Calculated properties

When PbHg<sub>3</sub>ZnS<sub>5</sub> in R3m is calculated with HSE06 hybrid DFT, the ΔH<sub>f</sub> is -0.4 eV per atom.